DFT results

Zr₄Si₃Ge₅ (space group Cm, monoclinic) / DFT-HSE06 / volume: 17.5 Å³/atom
RuMoCr₂ (space group R3̄m, rhombohedral) / DFT-r2SCAN / volume: 13.1 Å³/atom